{"compound": "tetragonal Sr2Pt4AgBi3", "space_group": "P-4m2", "method": "r2SCAN", "DOS near EF (about ±0.2 eV) [states/eV per atom]": 0.414}
{"compound": "cubic Pt7Cu", "space_group": "Fm-3m", "system": "at 2.5 gigapascals", "method": "rSCAN", "DOS near EF (about ±0.2 eV) [states/eV per atom]": 1.173}
{"compound": "Ir4Co5Ni", "space_group": "P-6m2", "method": "LDA (VWN)", "DOS near EF (about ±0.2 eV) [states/eV per atom]": 1.115, "spin polarization P close to the Fermi level [%]": -21.60, "largest local magnetic moment (spin contribution) [μB]": 1.682}
{"compound": "hexagonal Zr4HfSiN2", "space_group": "P-6m2", "method": "mBEEF", "DOS near EF (about ±0.2 eV) [states/eV per atom]": 0.573}